DFT results

* diamond cubic Si (Fd-3m), Pt on Si's site next to Sn on Si's site, charge -1, spin 1/2, about C1 symmetry, nucleus: Pt with 3 Si at 2.31 Å and 1 Sn at 2.56 Å, part of the defect and with the most spin: r2SCAN on HSE06 geometries (remark: sensitive to the k-mesh) local spin population from Voronoi analysis 0.211 electrons